DFT results

Within r²SCAN, an O atom (neighbours Ga at 2.00 Å (which has 3 O), Ga at 2.04 Å (5 O), Ga at 2.05 Å (4 O), In at 2.21 Å (5 O); 2.58 Å from the defect) at an O vacancy holding one H (charge +1; as H on metal; the missing O was bonded to 3 Ga; nearest metals Ga at 2.0 Å, Ga at 2.2 Å, Ga at 2.7 Å, Ga at 3.0 Å and Ga at 3.3 Å) in amorphous In-Ga oxide (In:Ga = 1:5) (remark: not checked against measurements; a learned potential made the glass; includes a lasting rearrangement of the glass; without the cell's charged background, about 0.2 eV higher per unit of positive charge; with the core hole its sign may differ) is found to have an initial-state O 1s core-level binding energy shift relative to the O average in the defect-free film of 0.82 eV and an initial-state oxygen 1s core-electron binding energy minus that of the same atom without the defect of 1.14 eV.